Within r²SCAN, Gd6FeBi2 [P-62m, #189] is found to have an average DOS within approximately ±0.4 eV of the Fermi level of 0.669 states/eV per atom, a spin polarisation in the vicinity of the Fermi level of 8.19 % and a largest atomic spin magnetic moment of 7.540 Bohr magnetons.

Within GGA-PBEsol, a (10-10) film of CaZnPb (approx. thickness 12 Å, Ga instead of the outermost Zn) is found to have a work function of 4.46 eV.

Within GGA-PBEsol, Zn2PbMnO6 [R3, #146] (remark: doubtful) is found to have a hole eff. mass (directional harmonic avg.) of 3.732 m_0.

Within HISS, the (001) HfCoSi surface [Pnma, #62] (thickness t = 7.0 Å) is found to have an average DOS within approximately ±0.2 eV of the Fermi level of 0.685 states/eV per atom.

FeIrO4 [I41md, #109] was studied in MGGAC (remark: doubtful), where its average DOS within approximately ±0.4 eV of the Fermi level equals 0.449 states/eV per atom, its spin polarisation in the vicinity of the Fermi level equals -0.09 % and its largest atomic spin magnetic moment equals 3.567 Bohr magnetons.

Within DFT-LDA, a neutral As-on-P antisite (site 1 of 2) in In4Ga3P2As5 [R3m] (42-atom cell, from the pure elements) (remark: doubtful: it includes the strain energy of another functional's geometry) is found to have an E_f of -0.13 eV.

the (010) Tb2Fe2CSi2 surface [C2/m, #12] (thickness t = 5.8 Å) was studied in GGA-PBEsol, where its average distance from each atom to its closest neighbor equals 2.107 Å, its distance between the top and bottom atomic planes of the slab equals 3.898 Å and its smallest interatomic separation equals 1.737 Å.

Within HSE, the (010) Ga4NP2As surface [Cm, #8] (thickness t = 9.3 Å) is found to have a valence band maximum below the vacuum level of 5.76 eV.

the (001) In surface [P4132, #213] (thickness t = 6.0 Å) was studied in GGA-PBEsol, where its specific surface energy equals 0.42 J/m². In the lab, In (I4/mmm) shows a mean surface energy of 0.63 J/m² (generally measured just below the melting point).

the (110) Ta2Nb5 surface [I4/mmm, #139] (thickness t = 11.6 Å) was studied in r²SCAN, where its average DOS within approximately ±0.2 eV of the Fermi level equals 1.357 states/eV per atom.

Within SG4, Cd6S5Se [C222, #21] is found to have a hole eff. mass (directional harmonic avg.) of 0.262 m_0.

Ag2SnTe3 [Fdd2, #43] was studied in GGA-PBEsol, where its formation enthalpy equals -0.07 eV/atom.

Within LAK, Ti8V3CrIr4 [Pm-3m, #221] (remark: doubtful) is found to have a volume per atom of 15.4 A^3/atom.

the (11-20) SrAgBi surface [R-3m, #166] (thickness t = 5.0 Å) was studied in GGA-PBEsol, where its average distance from each atom to its closest neighbor equals 2.973 Å, its distance between the top and bottom atomic planes of the slab equals 2.892 Å and its smallest interatomic separation equals 2.926 Å.

Within HSE, the (110) FePdNi4 surface [C2/m, #12] (thickness t = 12.8 Å) is found to have a magnetic moment per atom of 1.17 μB per atom.

YRhZnCd3 [R3m, #160] was studied in r²SCAN, where its formation enthalpy equals -0.28 eV/atom.

Within r2SCAN+SOC, Cd3HgBeSTe4 [Pm, #6] (remark: doubtful: it includes the strain energy of another functional's geometry) is found to have a Cd4BeSTe4–Hg4BeSTe4 mixing energy (R3m endmembers as reference) of -3.051 meV per atom.

A neutral Cl vacancy (site 1 of 2) in CsScTl2Cl6 [R3] (30-atom cell) was studied in GGA-PBEsol, where its average outward displacement of the defect's nearest neighbors equals 0.519 Å and its max. displacement of host atoms equals 1.512 Å.

Within PET-OMat-S (machine-learned potential), Ti3MoWRh [I4/mmm, #139] is found to have a S-wave velocity of the polycrystalline material of 2.169 km s⁻¹ and a Debye temperature Θ_D from the average sound velocity of 292.1 K.

the (010) Hg3Zn2SeTe4 surface [Imm2, #44] (thickness t = 4.4 Å) was studied in HSE, where its electron affinity (EA) equals 3.42 eV.

Within r2SCAN+D3(BJ), the (10-10) Sc3Pd2Zn3 surface [P-62m, #189] (thickness t = 11.9 Å) is found to have an average DOS within approximately ±0.2 eV of the Fermi level of 0.769 states/eV per atom.

Within HSE12, the (100) Ag3PSe4 surface [Pmn21, #31] (thickness t = 7.8 Å) (remark: doubtful: it includes the strain energy of another functional's geometry) is found to have a specific surface energy of 0.17 J/m².

the (100) Au3Ag4 surface [C2/m, #12] (thickness t = 12.3 Å) was studied in HSE (remark: doubtful: it includes the strain energy of another functional's geometry), where its specific surface energy equals 0.96 J/m².

Within AM05, In_Si in Mg2SiO4 [P-3m1, #164] (substitution level 1/6) is found to have a M_tot per cell of 0.992 Bohr magnetons and a largest atomic spin magnetic moment of 0.155 Bohr magnetons.

WRh2 [I41/amd, #141] was studied in r2SCAN+SOC, where its formation enthalpy equals -0.17 eV/atom.

Within r2SCAN+rVV10, Pd_Ru (next to 1 Hf and 7 Sc) in Sc2HfRu3 [P-3m1, #164] (substitution level 1/18) is found to have an average DOS within approximately ±0.4 eV of the Fermi level of 0.527 states/eV per atom.

YNi3AlTl [Imma, #74] was studied in TM (remark: doubtful: it includes the strain energy of another functional's geometry), where its YNi3Al2–YNi3Tl2 mixing energy (Cmmm endmembers as reference) equals 12.03 meV per atom.

Within GGA-PBEsol, the (11-20) surface of YSc2N [R-3m] (8.1 Å film) is found to have a specific surface energy of 1.40 J/m².

Within HSE, a (010) film of Nb3MoRu2 (about 13 Å thick ({110} on the underlying cubic axes), with Rh for the outermost Ru) is found to have a work function of 4.50 eV.

Neutral Va_Al (next to 6 Al and 6 Cu) in NiCu2Al2 [R3m, #160] (35-atom supercell, referenced to the pure elements) was studied in HSE (remark: doubtful: it includes the strain energy of another functional's geometry), where its E_f equals 0.49 eV.

Hg_Na (site 1 of 2) in Na2LiIrCl6 [R3, #146] (substitution level 1/8) was studied in DD-r2SCANH, where its computed energy gap between occupied and unoccupied states equals 2.755 eV, its M_tot per cell equals 1 Bohr magnetons and its largest atomic spin magnetic moment equals 0.501 Bohr magnetons.

Within vdW-DF3-opt1, Mn_Ir in Ti2IrSi2 [C2/m, #12] (substitution level 1/6) is found to have an average DOS within approximately ±0.4 eV of the Fermi level of 0.660 states/eV per atom.